Simulation summary

Q: What does AM05 give for neutral antisite Rh on the Al sublattice (Rh(Al)) (14-fold site) in Rh3Ni3Cu2Al8 [P4/mmm] (32-atom cell, μi = μi(pure element)) (remark: doubtful: it includes the strain energy of another functional's geometry)?
A: The defect formation enthalpy ΔHf is 1.36 eV.

Task: estimate the r2SCAN-L result for a neutral missing Nb atom (V(Nb)) in Ba2GaNbO6 [P4/mmm] (40-atom cell, μi = μi(pure element)) (remark: doubtful: it includes the strain energy of another functional's geometry).
Answer: defect formation enthalpy ΔHf 14.98 eV

Task: estimate the HSE06 result for a neutral missing Pd atom (V(Pd)) in MoPd4 [I4/m] (Pd-rich limit, 30-atom supercell) (remark: doubtful: it includes the strain energy of another functional's geometry).
Answer: defect formation enthalpy ΔHf 2.00 eV

Task: estimate the r2SCAN+D4 result for a neutral missing O atom (V(O)) (3-fold site) in SrCO3 (strontium carbonate) [Imm2] (30-atom cell, μi = μi(pure element)).
Answer: defect formation enthalpy ΔHf 4.83 eV

Q: What does r2SCAN+rVV10 give for neutral antisite Ti on the Si sublattice (Ti(Si)) (3-fold site) in ScCoTiSi2 [C2/m] (30-atom cell, μi = μi(pure element))?
A: The defect formation enthalpy ΔHf is 2.44 eV.

Task: estimate the HSE06 result for a neutral missing Te atom (V(Te)) in NaInSeTe [Cc] (32-atom cell, μi = μi(pure element)) (remark: doubtful: it includes the strain energy of another functional's geometry).
Answer: defect formation enthalpy ΔHf 1.78 eV

Q: What does PET-OMAD-S (machine-learned potential) give for a neutral missing Zr atom (V(Zr)) (14-fold site) in Zr5AgIn3 [P63/mcm] (36-atom cell, μi = μi(pure element))?
A: The defect formation enthalpy ΔHf is 2.44 eV.

Task: estimate the PBEsol result for a neutral missing Co atom (V(Co)) (site 2 of 2) in Co3CuAl4 [P4/mmm] (32-atom cell, μi = μi(pure element)).
Answer: defect formation enthalpy ΔHf 1.34 eV